Computed values

Sr2TiSnO6 (No. 123), at 7.5 GPa / vdW-DF-cx / volume 12.3 A^3/atom
TaNb2N3 (No. 164) / PET-OMAD-S (machine-learned potential) / volume 10.5 A^3/atom
FeCo2PtB4 (Pm) / DFT-r2SCAN (remark: doubtful) / near-Fermi-level density of states (DOS, window half-width ≈ 0.2 eV) 0.215 states/eV per atom
WMo2N3 (No. 12) / DFT-PBEsol / volume 9.9 A^3/atom
TiV3Co4Si4 (No. 6), -0.8% uniaxial strain along [100] / DFT-PBEsol / volume 11.9 A^3/atom
EuMn6Ge5Si (Cmcm) / PBE+U / lattice parameter a 8.155 angstrom / lattice parameter b 17.96 angstrom / c lattice constant 5.188 angstrom
InTe (No. 160) / PET-MAD-S 1.6 (machine-learned potential) (remark: doubtful: it includes the strain energy of another functional's geometry) / heat of formation -0.49 eV per atom [expt.: InTe (I4/mcm): formation enthalpy -17.2 kcal/mol (298 K)]
cubic perovskite CsMgF3 / DFT-r2SCAN / me* 0.44 m_0